First-principles data

amorphous SiO2 with 4.1 OH per nm², reaction [C8H18O3P]* + Ru(tmm)(CO)3 → [C8H18O3P]Ru(tmm)(CO)2* + CO (Ru(tmm)(CO)3 = tricarbonyl(trimethylenemethane)ruthenium) at a full inhibitor layer of octylphosphonic acid (bound by OctPO3H2 + OH* → PC8H18O3* + H2O; 4.1 per nm²), less one molecule per cell,, 1.45 nm² cell, gas at 10 Pa by transition-state theory on r²SCAN+rVV10 (remark: not checked against measurements; an unconfirmed saddle; one patch of a glass that a learned potential made; the reference layer relaxed to a lower form; the slab has a lower form; with estimated vibrations) => activation energy for reaction out of the adsorbed state from the Arrhenius equation at 250 °C 2.20 eV, log10 of the forward prefactor in s⁻¹ at 250 °C, with the adsorbed state as the initial state 11.9, log10 of the rate constant from the adsorbed state in s⁻¹ at 250 °C -9.3, decadic logarithm of the reverse reaction rate constant, k in s⁻¹, at 250 °C 10.2, decadic logarithm of the reaction probability per incident molecule at 250 °C -22.6
bare W(110) slab, reaction Hf(NMe2)4 → C8H23HfN4* + H* (by C-H scission; Hf(NMe2)4 = tetrakis(dimethylamido)hafnium) at a full inhibitor layer of (tert-butyl)(dimethylamino)dimethylsilane (bound by SiMe2(tBu)(NMe2) → SiC8H20N* + ½ H2; 2.0 per nm²), 1.48 nm² slab cell, gas phase at 10 Pa by transition-state theory on r²SCAN+rVV10 (remark: not checked against measurements; the inhibitors move aside, over an unknown barrier; with estimated vibrations) => activation energy for reaction out of the adsorbed state from the Arrhenius equation at 250 °C 2.21 eV, log10 of the forward prefactor in s⁻¹ at 250 °C, with the adsorbed state as the initial state 8.5, log10 of the rate constant from the adsorbed state in s⁻¹ at 250 °C -12.8, decadic logarithm of the reaction probability per incident molecule at 250 °C -25.8